Compound, System, Method, Remark, Average defect-induced change in the initial-state O 1s binding energy of the same atoms [eV]
amorphous InGaZnO4, "12 O atoms (those within 4 Å of the defect) at an O vacancy (charge +2; the missing O was bonded to 2 In and 1 Zn; nearest metals Zn at 2.1 Å, In at 2.2 Å, In at 2.4 Å, Ga at 3.1 Å and Ga at 3.4 Å)", DFT-r2SCAN, "not checked against measurements; a learned potential made the glass; without the cell's charged background, about 0.2 eV higher per unit of positive charge", 0.30